First-principles data

According to DFT-HSE06, the CaIr2RhAl4 (10-10) surface in R-3m, #166 (6.1 Å thick) has a density of states within about 0.2 eV of the Fermi energy of 0.290 states/eV per atom. According to HISS, W3RuIr2 in P4/mmm, #123 has a calculated bandgap of 0.00 eV.